{"formula": "alpha-AlF3", "case": "Br_F defect", "xc": "HSE", "nearest-neighbour distance d_NN of Br (neighbour: F), charge +3 [angstrom]": 1.98, "Br off-site displacement, q = +3 [angstrom]": 1.47, "nearest-neighbour distance d_NN of Br (neighbour: F), charge +2 [angstrom]": 2.01, "Br off-site displacement, q = +2 [angstrom]": 1.21, "nearest-neighbour distance d_NN of Br (neighbour: Al), charge +1 [angstrom]": 2.43, "Br off-site displacement, q = +1 [angstrom]": 0.87}
{"formula": "osmium silicide OsSi", "sg": "Pm-3m, No. 221", "case": "isolated 2.91 nm thick (110) slab, number of atomic layers: 14, T: 300 K, transport axis: [1-10]", "xc": "r²SCAN", "remark": "not checked against measurements", "Sharvin conductance per unit width with E_F shifted by -0.2 eV [G₀/nm]": 17.3, "Sharvin conductance per unit width with E_F shifted by -0.1 eV [G₀/nm]": 15.9, "Sharvin conductance per unit width with E_F shifted by +0.1 eV [G₀/nm]": 13.7, "Sharvin conductance per unit width with E_F shifted by +0.2 eV [G₀/nm]": 13.1}
{"formula": "tantalum nitride Ta2N", "sg": "P-31m, No. 162", "case": "Na_Ta defect", "xc": "r²SCAN", "remark": "not checked against measurements", "dissolution energy of Na with elemental bulk Na and Ta as reference states [eV]": 2.32}
{"formula": "bare Al(111)", "case": "ordered monolayer of the amine C6H7N (R-NH2 → RNH2*, R = phenyl)", "xc": "BEEF-vdW on rev-vdW-DF2 geometries", "remark": "not checked against measurements; a thicker slab binds a little more weakly; a small difference, which magnifies errors; at one density or more, not every molecule is bonded to the surface", "reaction energy ΔE_r per molecule inserted into the monolayer (from 3.63 to 4.15 molecules/nm², negative if downhill) [eV]": -1.4, "reaction energy ΔE_r per molecule inserted into the monolayer (from 4.15 to 4.84 molecules/nm², negative if downhill) [eV]": 0.2}
{"formula": "clean Co(0001) surface", "case": "surface Co atom (bonded to 9 Co, and to Si of the adsorbate; level with the adsorbate-free surface's top heavy atom; one of 2 alike) beside the adsorbed product of the step SiH2Cl* → SiH2* + Cl* (earlier: SiH2Cl2 dissociates at its bond to Cl), at a coverage of 1.19/nm²", "xc": "r²SCAN ΔSCF on r²SCAN+rVV10 geometries", "remark": "its lab check passed, but had no case like this; its calibration, in a metal, may not carry over; the product may have lower forms; about the mean of a spin-split line", "Co 2p3/2 core-level binding energy relative to E_F (calibrated against one experimental peak) [eV]": 778.37}
{"formula": "polar orthorhombic ZrO2 (No. 29) with 3.12% of the anions replaced by C and 3.12% of the O sites vacant to balance charge", "case": "no external stress, supercell composition Zr32C2O60", "xc": "r²SCAN", "mean static dielectric constant at fixed strain": 27.5, "clamped static relative permittivity along a (long axis)": 22.8, "strain-clamped static dielectric constant ε_bb": 28.8, "static k value along the polar c axis at fixed strain": 31.1}
{"formula": "an O vacancy near the interface of nitrided SiO2 on Si0.75Ge0.25(110) strained to Si", "case": "3.4 Å into the amorphous SiO2 from interface 1, at a site bonded to 2 Si", "xc": "HISS", "remark": "one site in one model; the same calculation in HSE06 missed its lab check", "effective electron correlation energy, U_eff, of the defect in charge state +1 [eV]": -1.50}
{"formula": "niobium nitride Nb2N", "sg": "P-31m, No. 162", "case": "carbon trapped by the niobium vacancy, C with 5 Nb and 2 N neighbors", "xc": "r²SCAN", "shortest carbon-niobium distance [angstrom]": 2.13, "shortest carbon-nitrogen distance [angstrom]": 2.65, "C–vacancy distance (vacancy on the nearest ideal Nb site) [angstrom]": 2.11}
{"formula": "non-crystalline In-Zn oxide of metal composition In:Zn = 1:2", "case": "In atom (neighbours O at 2.14, 2.16, 2.20, 2.23 and 2.25 Å; H at 1.90 Å; nearest metal Zn at 3.00 Å; 1.9 Å from the defect) at an O vacancy holding one H (charge +1; as H on metal; the missing O was bonded to 2 In and 2 Zn; nearest metals Zn at 1.9 Å, In at 2.0 Å, Zn at 2.3 Å, In at 2.4 Å and Zn at 3.3 Å)", "xc": "LAK on r²SCAN geometries", "remark": "such values missed their lab check, which had only other elements; a learned potential made the glass", "nuclear quadrupole interaction constant C_Q(¹¹⁵In) [MHz]": -69, "η_Q": 0.64}
{"formula": "hydroxylated monoclinic HfO2(001), with 7.6 bridging OH per nm²", "case": "band of the antisymmetric Hf-O stretch of OH bonded to two Hf (mixed with the antisymmetric Hf-O stretch of O bonded to two Hf and Mo; 2 modes per cell) at the reacting site before the step O-H* + O-MoO2Cl* → (O)2MoO2* + HCl (earlier: MoO2Cl2 binds at O-H and loses Cl as HCl), 1.1 nm² cell", "xc": "rev-vdW-DF2", "mean bond distance of the stretching bonds [angstrom]": 2.091}
{"formula": "Mn(C3H4N2)2(H2O)5²⁺ (aq)", "case": "pentagonal bipyramidal, sextet, ligand bound by 2 ring N, protonated at ring N ×2; ligand, in any protonation state: pyrazole", "xc": "B3LYP-D4/C-PCM with no outer waters", "harmonic wavenumber of the highest-frequency mode [cm⁻¹]": 3842}
{"formula": "rhombohedral LaAlO3", "sg": "R-3c, No. 167", "case": "Sr_La defect, net magnetization 1 μB (q = 0), 0 μB (q = -1)", "xc": "HSE", "(0/-1) thermodynamic transition level above the valence band edge [eV]": 0.22, "(0/-1) thermodynamic transition level below the conduction band edge [eV]": 5.24}